Crystal, Space group, Case, Functional, Remark, Result
baddeleyite-type HfO2, -, "magnesium atom occupying a hafnium lattice site adjacent to a silicon atom occupying a hafnium lattice site, charge -1, spin 1/2, about C1 symmetry, nucleus: Hf with 7 O at 2.06 to 2.24 Å, 3.06 Å from the atom with the most spin", HSE06, this charge is never the stable one, site spin magnetisation (Voronoi-cell integration) -0.004 electrons; d-orbital spin population in the atom's PAW sphere -0.004 electrons
beta-Si3N4, P63/m, "Nb on Si's site, charge 0, spin 1/2, about Cs symmetry, nucleus: Si with 4 N at 1.69 to 1.74 Å, 3.03 Å from the atom with the most spin, mean of 2 alike", PBEsol on HSE06 geometries, -, site spin magnetisation (Voronoi-cell integration) 0.011 electrons
rutile SnO2, -, "nitrogen atom occupying an oxygen lattice site adjacent to a nitrogen atom occupying an oxygen lattice site, charge +2, spin 1, about C1 symmetry, nucleus: Sn with 5 O at 2.01 to 2.06 Å and 1 N at 2.34 Å, 2.34 Å from the atom with the most spin", r2SCAN on HSE06 geometries, -, site spin magnetisation (Voronoi-cell integration) 0.034 electrons
ZrHfO4, "Pc, monoclinic", "tungsten atom occupying a hafnium lattice site adjacent to an yttrium atom occupying a zirconium lattice site, polar orthorhombic phase, Hf and Zr in alternate (001) planes, charge -1, spin 1, about C1 symmetry, nucleus: Y with 8 O at 2.18 to 3.06 Å, part of the defect, 3.74 Å from the atom with the most spin", r2SCAN on HSE06 geometries, -, site spin magnetisation (Voronoi-cell integration) 0.004 electrons
monoclinic ZrO2, -, "gallium atom occupying a zirconium lattice site adjacent to a titanium atom occupying a zirconium lattice site, charge 0, spin 1/2, about C1 symmetry, nucleus: Ti with 7 O at 1.85 to 2.48 Å, part of the defect, 1.96 Å from the atom with the most spin", DD-PBE0 on HSE06 geometries, "a lower, rearranged state exists", site spin magnetisation (Voronoi-cell integration) -0.035 electrons
zircon-type ZrSiO4, -, "fluorine atom occupying an oxygen lattice site adjacent to a lanthanum atom occupying a zirconium lattice site, charge +1, spin 1/2, about C1 symmetry, nucleus: Si with 4 O at 1.61 to 1.66 Å, 2.87 Å from the atom with the most spin", r2SCAN on HSE06 geometries, the defect's images may have set the spin's place, site spin magnetisation (Voronoi-cell integration) -0.004 electrons
wurtzite AlN, -, "tantalum atom occupying an aluminum lattice site, charge -1, spin 3/2, about Cs symmetry, nucleus: Al with 4 N at 1.85 to 1.91 Å, 5.25 Å from the atom with the most spin", HSE06, sensitive to the k-mesh, site spin magnetisation (Voronoi-cell integration) 0.014 electrons; spin-up minus spin-down s occupation in the atom's PAW sphere 0.005 electrons; site-projected net spin of p character (PAW sphere) 0.004 electrons; d-orbital spin population in the atom's PAW sphere 0.001 electrons
diamond-cubic Ge, Fd-3m, "Y on Ge's site, at the measured lattice, charge 0, spin 1/2, about C3v symmetry, nucleus: Ge with 4 Ge at 2.46 to 2.52 Å, 2.52 Å from the atom with the most spin, mean of 3 alike", HSE06, this charge is never the stable one; probably depends on the cell's size; sensitive to the k-mesh, site spin magnetisation (Voronoi-cell integration) 0.034 electrons; spin-up minus spin-down s occupation in the atom's PAW sphere 0.003 electrons; site-projected net spin of p character (PAW sphere) 0.014 electrons; d-orbital spin population in the atom's PAW sphere 0.001 electrons
zinc-blende GaAs, "F-43m, cubic", "gallium antisite on the arsenic site adjacent to a vacancy on the arsenic sublattice, charge 0, spin 1/2, about C1 symmetry, nucleus: Ga with 4 Ga at 2.41 to 2.58 Å, part of the defect and with the most spin", HSE06, -, site spin magnetisation (Voronoi-cell integration) 0.237 electrons; spin-up minus spin-down s occupation in the atom's PAW sphere 0.001 electrons; site-projected net spin of p character (PAW sphere) 0.188 electrons; d-orbital spin population in the atom's PAW sphere 0.016 electrons
zinc-blende GaP, -, "copper atom occupying a gallium lattice site, charge 0, spin 1, about C3v symmetry, nucleus: Ga with 4 P at 2.34 to 2.37 Å, 3.9 Å from the atom with the most spin, mean of 3 alike", HSE06, sensitive to the k-mesh, site spin magnetisation (Voronoi-cell integration) -0.001 electrons; spin-up minus spin-down s occupation in the atom's PAW sphere -0.003 electrons; site-projected net spin of p character (PAW sphere) -0.005 electrons; d-orbital spin population in the atom's PAW sphere 0.006 electrons
cubic Y2O3, -, "fluorine atom occupying an oxygen lattice site adjacent to a zirconium atom occupying an yttrium lattice site, charge -1, spin 1/2, on the Y site with 6 O at a mean 2.28 Å, about C1 symmetry, nucleus: Zr with 5 O at 2.07 to 2.44 Å, part of the defect, 3.94 Å from the atom with the most spin", PBEsol on HSE06 geometries, -, site spin magnetisation (Voronoi-cell integration) 0.009 electrons
zinc-blende SiGe, "F-43m, cubic", "zinc atom occupying a silicon lattice site, an ordered alloy, charge -1, spin 1/2, about Cs symmetry, nucleus: Ge with 3 Si at 2.38 to 2.39 Å and 1 Zn at 2.50 Å, with the most spin", r2SCAN on HSE06 geometries, probably depends on the cell's size, site spin magnetisation (Voronoi-cell integration) 0.178 electrons
4H-SiC, P63mc, "Be on Si's site next to F on C's site, 4H polytype, charge 0, spin 1/2, on the hexagonal site of Si and the quasi-cubic site of C, about C1 symmetry, nucleus: Si with 4 C at 1.84 to 1.91 Å, 3.12 Å from the atom with the most spin", PBEsol on HSE06 geometries, this charge is never the stable one, site spin magnetisation (Voronoi-cell integration) 0.016 electrons
anatase TiO2, "I41/amd, tetragonal", "cobalt atom occupying a titanium lattice site, charge -1, spin 2, about Cs symmetry, nucleus: Ti with 6 O at 1.92 to 1.99 Å, 3.7 Å from the atom with the most spin", PBEsol on HSE06 geometries, -, site spin magnetisation (Voronoi-cell integration) 0.033 electrons
alpha-Al2O3, -, "nitrogen atom occupying an oxygen lattice site adjacent to the copper interstitial, charge +2, spin 1, about C1 symmetry, nucleus: O with 1 Cu at 1.93 Å and 4 Al at 1.93 to 2.09 Å, 1.93 Å from the atom with the most spin, mean of 2 alike", r2SCAN on HSE06 geometries, -, site spin magnetisation (Voronoi-cell integration) 0.149 electrons
hafnon (HfSiO4), -, "scandium atom occupying a hafnium lattice site, charge +1, spin 1, about C1 symmetry, nucleus: Si with 4 O at 1.60 to 1.67 Å, 3.28 Å from the atom with the most spin", r2SCAN on HSE06 geometries, "a lower, rearranged state exists", site spin magnetisation (Voronoi-cell integration) -0.012 electrons
wurtzite GaN, -, "scandium atom occupying a gallium lattice site adjacent to a zinc atom occupying a gallium lattice site, charge 0, spin 1/2, about Cs symmetry, nucleus: Ga with 4 N at 1.94 to 1.95 Å, 4.43 Å from the atom with the most spin, mean of 2 alike", DD-PBE0 on HSE06 geometries, -, site spin magnetisation (Voronoi-cell integration) 0.000 electrons
cubic InP, "F-43m, cubic", "phosphorus antisite on the indium site adjacent to a vacancy on the indium sublattice, charge 0, spin 1/2, about Cs symmetry, nucleus: P with 3 In at 2.51 to 2.53 Å, 3.92 Å from the atom with the most spin, mean of 2 alike", HSE06, "a lower, rearranged state exists", site spin magnetisation (Voronoi-cell integration) 0.022 electrons; spin-up minus spin-down s occupation in the atom's PAW sphere 0.004 electrons; site-projected net spin of p character (PAW sphere) 0.010 electrons
diamond cubic Si, Fd-3m, "Ga on Si's site next to interstitial Mn, charge +1, spin 5/2, about C3v symmetry, nucleus: Mn with 1 Ga at 2.47 Å and 9 Si at 2.52 to 2.82 Å, part of the defect and with the most spin", DD-PBE0 on HSE06 geometries, -, site spin magnetisation (Voronoi-cell integration) 3.879 electrons
tetragonal TiSrO3, "I4/mcm, tetragonal", "osmium atom occupying a titanium lattice site, charge +1, spin 3/2, about C1 symmetry, nucleus: Ti with 6 O at 1.87 to 2.04 Å, 3.93 Å from the atom with the most spin, mean of 3 alike", r2SCAN on HSE06 geometries, some of the distortion may be the host's own, site spin magnetisation (Voronoi-cell integration) 0.017 electrons
alpha-quartz SiO2, -, "iridium interstitial, charge 0, spin 1/2, about C1 symmetry, nucleus: Si with 4 O at 1.64 to 2.03 Å and 1 Ir at 2.25 Å, 2.25 Å from the atom with the most spin", r2SCAN on HSE06 geometries, -, site spin magnetisation (Voronoi-cell integration) -0.016 electrons
hexagonal La2O3, P-3m1, "Al on La's site next to interstitial H, charge 0, spin 1/2, about C1 symmetry, nucleus: La with 7 O at 2.33 to 2.76 Å, 6.75 Å from the atom with the most spin", r2SCAN on HSE06 geometries, this charge is never the stable one; the cell is far too small for this state, site spin magnetisation (Voronoi-cell integration) 0.006 electrons